We ran GGA-PBE on Hf2CN [P4/mmm] (+2% biaxial strain in the (100) plane) and found that its density of states within about 0.2 eV of the Fermi level is 0.232 states/eV per atom, its mean Fermi velocity is 8.726 10⁵ m/s and its mean in-plane stress, positive in tension is 10.55 GPa.
When GaAl₂N₂Sb [P3m1] is calculated with PBEsol+SOC (remark: doubtful), the density of states within about 0.2 eV of the Fermi level is 0.182 states/eV per atom.
When B2 NiGa [Pm3̄m] is calculated with PW91, the density of states within about 0.2 eV of the Fermi level is 0.447 states/eV per atom, the mean Fermi velocity is 6.847 10⁵ m/s, the Drude plasma energy (mean over directions) is 7.094 eV and the resistivity times mean free path, ρλ (mean over directions) is 7.203 10⁻¹⁶ Ω m².
We ran GGA-PBEsol on AuNiPdSn [P3m1] (ε_biax = -3% in the (112̄0) plane) (remark: doubtful: the k-mesh, or the interpolation on it, may be too coarse) and found that its density of states within about 0.2 eV of the Fermi level is 0.499 states/eV per atom.
When CoFe [Imma] (-0.8% biaxial strain in the (001) plane) is calculated with GGA-PBEsol, the density of states within about 0.2 eV of the Fermi level is 0.705 states/eV per atom, the mean Fermi velocity is 3.756 10⁵ m/s, the spin polarisation near the Fermi level is -57.99 %, the largest spin moment on one atom is 2.581 μB, the energy relative to the unstrained cell is 2.103 meV/atom and the mean in-plane stress, positive in tension is -3.828 GPa. As measured, unstrained CoFe (ordered CsCl type, Pm-3m) has an ordered moment of 3.05 μB (for Fe, approximate).
When TiMoAl₂ [Pmmm] (at p = 3 GPa) is calculated with AM05, the density of states within about 0.2 eV of the Fermi level is 0.558 states/eV per atom.
When RuPd₂Co₃Si₃ [Amm2] is calculated with WC, the density of states within about 0.2 eV of the Fermi level is 0.872 states/eV per atom, the spin polarisation near the Fermi level is -31.95 % and the largest spin moment on one atom is 0.847 μB.
When RuCoCuAl [F4̄3m] is calculated with r²SCAN, the density of states within about 0.2 eV of the Fermi level is 0.885 states/eV per atom, the mean Fermi velocity is 2.941 10⁵ m/s, the spin polarisation near the Fermi level is -72.49 % and the largest spin moment on one atom is 1.476 μB.
When MgEu [Pm3̄m] ([001] axis strained uniaxially by -3%) is calculated with DFT-LDA (remark: doubtful), the density of states within about 0.2 eV of the Fermi level is 0.802 states/eV per atom and the spin polarisation near the Fermi level is 7.26 %.
We ran GGA-PBE on hcp Y [P63/mmc] (at 1.5 GPa) and found that its density of states within about 0.2 eV of the Fermi level is 1.954 states/eV per atom.
We ran GGA-PBEsol on Sb2MnFeO6 [R3] (+3% uniaxial strain along [0001]) (remark: doubtful) and found that its density of states within about 0.2 eV of the Fermi level is 0.320 states/eV per atom, its spin polarisation near the Fermi level is -100 %, its largest spin moment on one atom is 3.653 μB and its energy relative to the unstrained cell is 2.359 meV/atom.
When LiFeS₂ [P3̄m1] is calculated with DFT-LDA, the density of states within about 0.2 eV of the Fermi level is 0.869 states/eV per atom, the mean Fermi velocity is 1.368 10⁵ m/s, the spin polarisation near the Fermi level is -83.96 % and the largest spin moment on one atom is 0.854 μB.
When AlBAsSb [R3m] (biaxially strained by +1.5% in the (0001) plane, cell otherwise fixed) is calculated with r²SCAN, the density of states within about 0.2 eV of the Fermi level is 0.110 states/eV per atom, the energy relative to the unstrained cell is 3.841 meV/atom and the mean in-plane stress, positive in tension is 1.980 GPa.
When Ti₂TaNbW₄ [P2/m] ([100] axis strained uniaxially by -0.75%) is calculated with GGA-PBEsol, the density of states within about 0.2 eV of the Fermi level is 1.163 states/eV per atom, the energy relative to the unstrained cell is 0.722 meV/atom and the uniaxial stress, positive in tension is -1.565 GPa.
When NbSSe [P6̄m2] ([11̄00] axis strained uniaxially by +0.5%) is calculated with PBE+D3(BJ) (remark: doubtful: the differences between the cells may be largely numerical noise or rounding), the density of states within about 0.2 eV of the Fermi level is 0.900 states/eV per atom.
We ran GGA-PBE on tetragonal CaSi₂ (constrained to the EuSi₂ lattice) and found that its density of states within about 0.2 eV of the Fermi level is 0.273 states/eV per atom.